Calculated properties

| Compound | Symmetry | System | Functional | Remark | ΔE_sub [eV] |
|---|---|---|---|---|---|
| Sn2GeS2Se4 | P3m1 | Ga substituting for Sn (next to 3 S and 3 Se), 1 in 8 | rVV10 | doubtful: it relaxed to a cell whose proportions differ from the given one's by over 8% | 0.39 |
| ScIn2Hf4N7 | C2/m | Pb atom occupying an In lattice site, 1/4 substitution | r²SCAN+SOC | doubtful: it includes the strain energy of another functional's geometry | 1.95 |
| θ-tantalum nitride | P-6m2 | Mo atom occupying a Ta lattice site, 1/18 substitution | MS1 | doubtful: it includes the strain energy of another functional's geometry | 1.55 |
| HfPtSi | Pnma | Bi atom occupying a Hf lattice site, 1/8 substitution | HSE06 | - | 4.86 |
| HfZr3S4Se4 | P3 | Sb substituting for S (next to 1 Hf and 2 Zr), 1 in 12 | PBEsol | doubtful: it includes the strain energy of another functional's geometry | 3.05 |
| MgMoIr2 | P4/mmm | Pd atom occupying an Ir lattice site, 1/16 substitution | PET-OMat-S (machine-learned potential) | - | 0.03 |
| V3B2 | P4/mbm | Cd substituting for V (12-fold site), 1 in 18 | LDA | doubtful: it includes the strain energy of another functional's geometry | 3.14 |
| WO3 | P63/mcm | N substituting for O (next to 1 W), 1 in 18 | optB86b-vdW | doubtful: it includes the strain energy of another functional's geometry | 4.87 |
| dizirconium silicide | I4/mcm | Ru atom occupying a Si lattice site, 1/8 substitution | r²SCAN-L | doubtful: it includes the strain energy of another functional's geometry | 1.67 |
| WAl4 | Cm | Ta atom occupying a W lattice site (10-fold site), 1/6 substitution | r²SCAN+SOC | doubtful: it includes the strain energy of another functional's geometry | 0.14 |
| Mg4Au3Ga | P4/mmm | Sn atom occupying a Ga lattice site, 1/4 substitution | BEEF-vdW | doubtful: it includes the strain energy of another functional's geometry | 0.22 |
| wolframite indium tantalate | P2/c | Hg atom occupying an In lattice site, 1/8 substitution | HSE06 | - | 5.60 |
| Mg2Pd3Sn2 | R3m | Li atom occupying a Pd lattice site (site 2 of 3), 1/12 substitution | HSE06 | doubtful: it includes the strain energy of another functional's geometry | 1.26 |
| MgYRh | P31m | Zr atom occupying an Y lattice site, 1/9 substitution | r²SCAN-L | doubtful: it includes the strain energy of another functional's geometry | 0.59 |
| Cu2ZnGeTe4 | I-4 | Sn substituting for Te, 1 in 16 | LDA | doubtful: it includes the strain energy of another functional's geometry | 1.19 |
| Zr4CoNi3 | Pmm2 | Y atom occupying a Zr lattice site (next to 4 Co and 3 Ni), 1/16 substitution | r2SCAN | - | 0.70 |